First-principles data

Compound  Space group  System  Functional  Remark  Result
MgZn7Se8  F-43m  Pt on Mg's site, an ordered alloy  HSE06  -  distance from the Pt atom to its nearest neighbour, Se (charge -2) 2.44 Å; displacement of the Pt atom from the lattice site (charge -2) 0.79 Å
normal C-O bond close to the 4H-SiC(1-100)/SiO2 interface  -  0.4 Å into the amorphous SiO2 from interface 1, total charge 0, reaction: C-O + HF → C-F + H-O  HSE06 + transition-state theory with a kT/h prefactor  one path at one site in one model; may include a change elsewhere in the stack; not checked against measurements  log10 of the zero-point-corrected forward rate per second (at 125 °C) -14.2; log10 of the zero-point-corrected forward rate per second (at 400 °C) -2.9; log10 of the zero-point-corrected reverse rate per second (at 125 °C) 0.9; log10 of the zero-point-corrected reverse rate per second (at 400 °C) 6.0
SiH2Cl2 adsorbed on bare TiC(100)  -  coverage 0.82 per nm², intact  r²SCAN+rVV10 in VASP  this method missed its lab check; at best metastable, as a reacted form is lower in r2SCAN+rVV10  adsorption energy (negative if bound) -1.46 eV
ordered AlSb0.75As0.25  P-43m, #215  potassium incorporated on the aluminum sublattice (K_Al), ordered alloy  r²SCAN+rVV10 with HSE06 band edges  -  zero phonon line (electron capture at charge 0) 0.91 eV; relaxation energy (electron capture at charge 0) 0.37 eV; mean phonon energy (electron capture at charge 0) 14 meV; classical barrier to nonradiative capture (electron capture at charge 0) 0.21 eV; emission width at 300 K (electron capture at charge 0) 0.33 eV
O diffusion along the coincidence interface of Mo(110) with N-terminated WC-type TaN(0001)  -  matched at 15:14 surface cells, rotated by 0.4°, TaN strained by 1.4% and -0.7%  r²SCAN  this method missed its lab check; an idealized interface; metastable, as the host can rebuild around the defect  activation energy including any defect formation (along [-111]) 2.24 eV; activation energy including any defect formation (along [1-12]) 1.92 eV
reaction PtF6(g) + 6 CH3CH2I(g) + 3 H2(g) → Pt(s) + 6 C2H4(g) + 6 HF(g) + 6 HI(g)  -  -  r²SCAN+rVV10//rev-vdW-DF2  this method missed its lab check, putting depositions too far uphill  electronic reaction energy -1.39 eV; reaction free energy with each gas at 1 bar (200 °C) -7.48 eV; reaction free energy with each gas at 1 bar (300 °C) -8.62 eV; reaction free energy with each gas at 1 bar (400 °C) -9.75 eV
RhSi  Pnma  Pd on Si's site  RPBE on r²SCAN geometries  not checked against measurements  solution energy (against bulk Pd and bulk Si) 2.82 eV
non-crystalline SiO2 carrying 4.1 OH per nm² of surface  -  C atom (in CH5OSi; bonded to 3 H and Si) of the adsorbed product of the step O-SiHMe(OEt)* + H2O → O-SiHMe(OH)* + EtOH (earlier: SiHMe(OEt)2 binds at O-H and loses OEt as EtOH), adsorbed at a surface density of 0.69 × 10¹⁴ per cm²  r²SCAN+rVV10  one small patch, and a learned potential made the glass; the surface is metastable, as it has a lower form; the product may have lower forms  bond length C-H 1.09 Å; bond length C-Si 1.83 Å; height above the adsorbate-free surface's top heavy atom 1.9 Å
a-In-Ga-O (cation ratio In:Ga = 2:1)  -  O atom (bonded to 1 In and 2 Ga; 2.75 Å from the defect) at an O vacancy holding one H (charge +1; as H on metal; the missing O was bonded to 1 In and 2 Ga; nearest metals Ga at 1.8 Å, Ga at 2.0 Å, In at 2.6 Å, In at 3.3 Å and In at 3.3 Å)  r²SCAN  such values missed their lab check; a learned potential made the glass  quadrupole coupling C_Q of ¹⁷O 5.39 MHz; field-gradient asymmetry η 0.40
tetragonal (P42/nmc) Hf0.5Zr0.5O2 with Ga on 9.38% of the cation sites and P on 9.38% of the cation sites  -  stress-free, one quasi-random Hf13Zr13Ga3P3O64 cell  r²SCAN+rVV10  this method missed its lab check; the tetragonal cell is distorted, and is tetragonal only on average  mean static permittivity (at fixed strain) 25.1; lowest principal static permittivity (at fixed strain) 22.1; middle principal static permittivity (at fixed strain) 24.6; highest principal static permittivity (at fixed strain) 28.7
amorphous In-Ga-Zn oxide (In:Ga:Zn = 4:1:1)  -  O atom (bonded to 4 In; 2.75 Å from the defect) at an O vacancy holding two H (charge +2; as one H on metal and a hydroxyl; the missing O was bonded to 3 In and 1 Zn; nearest metals In at 2.1 Å, In at 2.3 Å, Zn at 2.3 Å, In at 2.6 Å and Ga at 3.3 Å)  HSE06 on r²SCAN geometries  such values missed their lab check; a learned potential made the glass  quadrupole coupling C_Q of ¹⁷O 2.62 MHz
interstitial O near the interface of Al2O3 on cation-terminated In0.5Ga0.5As(001)  -  3.0 Å into the In0.5Ga0.5As from interface 2, the lower cation-terminated (001) face of In0.5Ga0.5As against Al2O3, bonded to 1 As + 1 Ga at charge 0, bonded to 2 Al + 1 Ga at charge -2  HSE06  one site in one model  net spin moment (charge state 0) 0.00 μB; length of the O atom's shortest bond, to As (charge state 0) 1.756 Å; intrinsic atomic orbital (IAO) charge of the O atom (charge state 0) -0.82 e
the aqueous reaction CH3C(O)OOH + Si(OH)3(Ge(GeH3)3) → CH3COOH + Si(OH)3(OGe(GeH3)3)  -  undissociated molecules at 1 mol/L in pure water, no explicit solvent  LC-ωPBE-D3(BJ)/SMD//B3LYP-D4  checked against only a few measurements  Gibbs energy of reaction at 25 °C -446.8 kJ/mol
the reaction CH3CH(CH3)OH* → CH3C(CH3)OH* + H* on Ru(0001) precovered with 2.0 CH2CHCHCH2 per nm²  -  1.02 nm² cell  rev-vdW-DF2  this method missed its lab check on clean surfaces' barriers  activation barrier from the adsorbed reactant 0.95 eV; energy of the transition state less that on the clean surface, both relative to the gas 0.33 eV
amorphous In-Zn oxide (In:Zn = 1:1)  -  O atom (bonded to 1 In and 3 Zn; 2.70 Å from the defect) at an O vacancy holding one H (charge +1; as H on metal; the missing O was bonded to 1 In and 3 Zn; nearest metals Zn at 2.0 Å, In at 2.2 Å, Zn at 2.3 Å, In at 3.0 Å and Zn at 3.1 Å)  r²SCAN  such values missed their lab check; a learned potential made the glass; includes a lasting rearrangement of the glass; the sign means little, as η is near 1  quadrupole coupling C_Q of ¹⁷O -2.58 MHz; field-gradient asymmetry η 0.91
one F atom on defective freestanding ML h-BN (single V_N)  -  relaxed defect asymmetric between its two sides, one designated the upper  HSE06-D3(BJ) on r²SCAN+rVV10 geometries  r2SCAN+rVV10 missed the one such barrier measured; partly strain, at r2SCAN+rVV10's lattice constant  energy relative to the free atom (at the transition state for passing through) -2.96 eV; energy relative to ½ F2 (at the transition state for passing through) -2.21 eV; energy relative to an adatom on the pristine sheet (at the transition state for passing through) -1.88 eV